{"compound": "monoclinic IrSbP", "space_group": "P2_1/c", "system": "-0.8% biaxial strain in the (001) plane", "method": "DFT (r2SCAN)", "strain energy [meV per atom]": 2.916, "average in-plane normal stress (+ tensile, − compressive) [GPa]": -3.157}
{"compound": "tetragonal Cu4AuCa2As3", "space_group": "P-4m2", "system": "+1.2% biaxial strain in the (001) plane", "method": "DFT (PBEsol)", "remark": "doubtful", "strain energy [meV per atom]": 1.519}
{"compound": "orthorhombic In8As3Sb5", "space_group": "C222", "system": "-0.8% uniaxial strain along [100]", "method": "DFT (r2SCAN)", "remark": "doubtful", "strain energy [meV per atom]": 0.431}
{"compound": "Pd4Ag", "space_group": "R-3m", "system": "+1% uniaxial strain along [11-20]", "method": "PET-OMAD-S (machine-learned potential)", "strain energy [meV per atom]": 0.490, "uniaxial stress (+ tensile, − compressive) [GPa]": 1.025}
{"compound": "ilmenite NiTiO3", "space_group": "R-3", "system": "+1% uniaxial strain along [0001]", "method": "MACE-MPA-0 (machine-learned potential)", "strain energy [meV per atom]": 0.702, "uniaxial stress (+ tensile, − compressive) [GPa]": 2.155}
{"compound": "monoclinic Zn4Cd3SSe6", "space_group": "Cm", "system": "+1.5% uniaxial strain along [010]", "method": "PET-OMat-S (machine-learned potential)", "strain energy [meV per atom]": 1.050, "uniaxial stress (+ tensile, − compressive) [GPa]": 0.861}
{"compound": "Sc3TiPd4", "space_group": "I4/mmm", "system": "+2% biaxial strain in the (001) plane", "method": "PET-MAD-S 1.6 (machine-learned potential)", "strain energy [meV per atom]": 5.171, "average in-plane normal stress (+ tensile, − compressive) [GPa]": 2.414}
{"compound": "MgScAlTe4", "space_group": "I-4", "system": "-0.5% uniaxial strain along [110]", "method": "DFT (r2SCAN)", "strain energy [meV per atom]": 0.108, "uniaxial stress (+ tensile, − compressive) [GPa]": -0.191}
{"compound": "orthorhombic barium dititanate (BaTi2O5)", "space_group": "Pnma", "system": "-0.8% uniaxial strain along [010]", "method": "DFT (r2SCAN)", "strain energy [meV per atom]": 0.486, "uniaxial stress (+ tensile, − compressive) [GPa]": -1.353}
{"compound": "orthorhombic Al2In3Sb2As3", "space_group": "Imm2", "system": "+2% biaxial strain in the (010) plane", "method": "N12", "strain energy [meV per atom]": 7.289, "average in-plane normal stress (+ tensile, − compressive) [GPa]": 2.068}
{"compound": "orthorhombic Al4CuMn3", "space_group": "Pmmm", "system": "+2.4% biaxial strain in the (001) plane, other dimensions held", "method": "SevenNet-l3i5 (machine-learned potential)", "strain energy [meV per atom]": 13.58, "average in-plane normal stress (+ tensile, − compressive) [GPa]": 6.544}
{"compound": "tetragonal SnAg3Pt4", "space_group": "I4/mmm", "system": "-2.4% biaxial strain in the (110) plane", "method": "DFT (r2SCAN)", "strain energy [meV per atom]": 13.92, "average in-plane normal stress (+ tensile, − compressive) [GPa]": -5.506}